First-principles data

formula	system	method	remark	result
substrate-free Hf$_{0.5}$Zr$_{0.5}$O$_2$ film 8 cation layers thick, cut parallel to the (112) plane of the tetragonal P42/nmc crystal	indices based on a 3.6 × 3.6 × 5.2 Å unit cell, layered Hf/Zr ordering, 4 adsorbed H$_2$O per face, 37 Å² surface cell	one-shot HSE06 on r²SCAN+rVV10 orbitals and geometries	this method missed its lab check; it may have no barrier to the lower form; sensitive to the arrangement of H; only metastable; the k-mesh can miss a band edge	ionization energy from the bulk VBM averaged over both surfaces 7.03 eV
unsupported r-HfO$_2$(111) film (R3, 5 cation layers)	indexed on a 5.1 × 5.1 × 5.1 Å cell, with 1 × (OH⁻ added on the positive face and H⁺ added on the negative face) per 44 Å² cell, faces named by its polarization as cut	r²SCAN+rVV10	not checked against measurements; the film left that phase as it relaxed, and what it became depends on the search; sensitive to the arrangement of H; the k-mesh can miss a band edge	ionization potential of the positively poled surface 6.58 eV; ionization energy (IE) at the face with negative polarization charge 6.04 eV; EA (positive polar face) 2.19 eV; E$_{ea}$ (negatively polarised face) 1.65 eV; calculated band gap (counting any surface states) 4.4 eV
Pca2_1 ZrO$_2$ (101) slab in vacuum (12 cation layers)	c-axis polarization, per 37 Å² cell: 1 extra OH⁻ on the positive side, 1 extra H⁺ on the negative side	one-shot HSE06 on r²SCAN+rVV10 orbitals and geometries	this method missed its lab check; sensitive to the arrangement of H; the k-mesh can miss a band edge	bulk-based ionization potential (IP) of the positive polar face 6.97 eV; E$_{vac}$ − E$_{VBM}$(bulk) at the negative polar surface 6.76 eV